First-principles data

L12 Pd<sub>3</sub>Pb | r²SCAN+rVV10 | density 13.16 g/cm³ | energy above competing phases -70 meV/atom | cohesive energy 4.44 eV/atom | states at Fermi level 0.18 per eV per atom; vs expt.: density = 13.32 g/cm³ (synthetic)
BaTa2O6 in P4/mmm | DFT (r2SCAN) | density 7.77 g/cm³ | energy above competing phases 56 meV/atom | cohesive energy 7.08 eV/atom; vs expt.: BaTa2O6 (hexagonal, P6/mmm): density = 7.65 g/cm³ (experimental density)